Calculated properties

Sr2CuZnO4 (P4/mmm), (001) biaxial strain, ε = -1% / CHGNet 0.3.0 (machine-learned potential) / lowest Γ-point phonon frequency excluding acoustic modes (imaginary reported as negative): 63.52 cm⁻¹
Co3Si (P63/mmc), +2.4% [0001] uniaxial strain / DFT-HSE06 / lowest Γ-point phonon frequency excluding acoustic modes (imaginary reported as negative): 15.62 cm⁻¹
Au3GaAlSb5 (R3m), keeping the In3GaAlSb5 lattice / DFT-r2SCAN / lowest Γ-point phonon frequency excluding acoustic modes (imaginary reported as negative): 15.10 cm⁻¹
CdHg3Te4 (R3m), at a pressure of 1 GPa / DFT-PBEsol / lowest Γ-point phonon frequency excluding acoustic modes (imaginary reported as negative): 17.30 cm⁻¹
ZrSc7As4 (I-42m) / PET-OMat-S (machine-learned potential) / lowest Γ-point phonon frequency excluding acoustic modes (imaginary reported as negative): 86.78 cm⁻¹
Sr2H3Br (P-3m1) / DFT-PBEsol / lowest Γ-point phonon frequency excluding acoustic modes (imaginary reported as negative): 90.48 cm⁻¹ / ε∞ (isotropic average): 4.515 / long-wavelength index of refraction (isotropic average): 2.125
Cs2Cu2Cl2IBr (Amm2) / DFT-HSE06 / lowest Γ-point phonon frequency excluding acoustic modes (imaginary reported as negative): 36.59 cm⁻¹
Ca2La2Ir (P4/mmm) / PET-OMat-S (machine-learned potential) / lowest Γ-point phonon frequency excluding acoustic modes (imaginary reported as negative): 55.76 cm⁻¹
YSeF (P63mc) / PBEsol+D3(BJ) / lowest Γ-point phonon frequency excluding acoustic modes (imaginary reported as negative): 43.93 cm⁻¹ / ε∞ (isotropic average): 5.353 / long-wavelength index of refraction (isotropic average): 2.314 / signed birefringence (nε − nω): 0.078
HfNbRuZn (I4/mmm), [001], [110] shear strain component = +2.25% / DFT-r2SCAN / lowest Γ-point phonon frequency excluding acoustic modes (imaginary reported as negative): 97.30 cm⁻¹
In4BAs5 (I-4) / MACE-MPA-0 (machine-learned potential) / lowest Γ-point phonon frequency excluding acoustic modes (imaginary reported as negative): 62.42 cm⁻¹
Sc4InAl (P-6m2), [0001], [1-100] shear strain component = +1.5% / DFT-HSE06 / lowest Γ-point phonon frequency excluding acoustic modes (imaginary reported as negative): 82.42 cm⁻¹
ramsdellite TiO2 (Pnma), +2.4% biaxial strain in the (100) plane, other dimensions held / DFT-PBEsol / lowest Γ-point phonon frequency excluding acoustic modes (imaginary reported as negative): 37.91 cm⁻¹ / ε∞ (isotropic average): 6.262 / long-wavelength index of refraction (isotropic average): 2.502 [experimental value: unstrained TiO2 (phase not stated): refractive index = 2.7; unstrained TiO2 (rutile, P42/mnm): electronic permittivity = 7.37 (weighted mean over directions)]
MgLaGe2 (P4/mmm) / DFT-HSE06 / lowest Γ-point phonon frequency excluding acoustic modes (imaginary reported as negative): 54.29 cm⁻¹
HfZr2TiO8 (I-42m), (001) biaxial strain, ε = +1% / DFT-r2SCAN / lowest Γ-point phonon frequency excluding acoustic modes (imaginary reported as negative): 99.08 cm⁻¹
MgHgZn2Te4 (P3m1), (0001) plane strained biaxially by -3%, remaining dimensions unchanged / DFT-r2SCAN / lowest Γ-point phonon frequency excluding acoustic modes (imaginary reported as negative): 20.58 cm⁻¹
AlSbSe3 (C2/m) / r²SCAN+D3(BJ) / lowest Γ-point phonon frequency excluding acoustic modes (imaginary reported as negative): 33.51 cm⁻¹
Nb5Pb (Cmmm) / DFT-PBEsol / lowest Γ-point phonon frequency excluding acoustic modes (imaginary reported as negative): 81.28 cm⁻¹
WAg2Cu (Pmmm) / DFT-HSE06 / lowest Γ-point phonon frequency excluding acoustic modes (imaginary reported as negative): 55.60 cm⁻¹
ZnCdAt4 (P2221) / DFT-r2SCAN / lowest Γ-point phonon frequency excluding acoustic modes (imaginary reported as negative): 19.19 cm⁻¹
CdRh2In (Fm-3m) / DFT-HSE06 / lowest Γ-point phonon frequency excluding acoustic modes (imaginary reported as negative): 160.7 cm⁻¹
FrBiF6 (R-3) / DFT-PBEsol / lowest Γ-point phonon frequency excluding acoustic modes (imaginary reported as negative): 45.72 cm⁻¹ / ε∞ (isotropic average): 2.335 / long-wavelength index of refraction (isotropic average): 1.528 / signed birefringence (nε − nω): 0.007
InGa5As6 (P31m), uniaxial [11-20] strain of +3%, laterally clamped / DFT-r2SCAN / lowest Γ-point phonon frequency excluding acoustic modes (imaginary reported as negative): 56.72 cm⁻¹
coloradoite (mercury telluride), (001) biaxial strain, ε = -1.5% / DFT-r2SCAN / lowest Γ-point phonon frequency excluding acoustic modes (imaginary reported as negative): 101.5 cm⁻¹
LaAg2GeSi (I4mm), (001) plane strained biaxially by +2.4%, remaining dimensions unchanged / HISS / lowest Γ-point phonon frequency excluding acoustic modes (imaginary reported as negative): 77.67 cm⁻¹
WPtAu (P4/nmm) / EAM (force field) (remark: doubtful: it relaxed to a cell whose proportions differ from the given one's by over 8%) / lowest Γ-point phonon frequency excluding acoustic modes (imaginary reported as negative): 43.29 cm⁻¹
In4GaP4As (I-4m2) / r²SCAN+D3(BJ)-ATM / lowest Γ-point phonon frequency excluding acoustic modes (imaginary reported as negative): 48.77 cm⁻¹
bismuth tungstate (Aea2), at a pressure of 4 GPa / DFT-r2SCAN / lowest Γ-point phonon frequency excluding acoustic modes (imaginary reported as negative): -86.43 cm⁻¹ / ε∞ (isotropic average): 5.909 / long-wavelength index of refraction (isotropic average): 2.431
CaHSCl (P63mc), keeping the SrHSCl lattice / DFT-r2SCAN / lowest Γ-point phonon frequency excluding acoustic modes (imaginary reported as negative): 17.01 cm⁻¹ / ε∞ (isotropic average): 2.649 / long-wavelength index of refraction (isotropic average): 1.628 / signed birefringence (nε − nω): -0.117
HfSn2 (Cmcm), -0.75% biaxial strain in the (001) plane / DFT-r2SCAN / lowest Γ-point phonon frequency excluding acoustic modes (imaginary reported as negative): 60.67 cm⁻¹
InAsO2 (R-3m) / DFT-PBEsol / lowest Γ-point phonon frequency excluding acoustic modes (imaginary reported as negative): -46.50 cm⁻¹
FrRb2Ag3Bi2 (R-3m) / DFT-HSE06 / lowest Γ-point phonon frequency excluding acoustic modes (imaginary reported as negative): 29.41 cm⁻¹